Calculated properties

crystal & space group & method & result \\
\hline
FeCu5PtNi & Amm2 & r²SCAN & average nearest-neighbor distance around Cu (CN = 12) 2.576 Å \\
monoclinic AsNb$_{3}$P$_{3}$Ta & No. 8 & PET-OMat-S (machine-learned potential) & VRH shear modulus G 104.2 GPa; aggregate Young's modulus Y (VRH) 262.9 GPa \\